{"formula": "gallium atom replacing sulfur in a free-standing 2H-WS2 monolayer", "xc": "r²SCAN+rVV10", "remark": "a lower bound, as the guest's own compounds aren't counted; not checked against measurements", "formation enthalpy of the neutral defect in the W-rich limit, with the Ga chemical potential set by solid Ga [eV]": 2.57, "formation enthalpy of the neutral defect in the S-rich limit, with the Ga chemical potential set by solid Ga [eV]": 3.85}
{"formula": "Pt interstitial inside the layer of free-standing monolayer 2H-WSe2", "xc": "DFT-HSE06", "remark": "the same atoms are lower as another defect; a hybrid suits the metal reservoir poorly; not checked against measurements", "defect formation energy in the neutral charge state, with the Pt chemical potential set by fcc Pt [eV]": 4.30}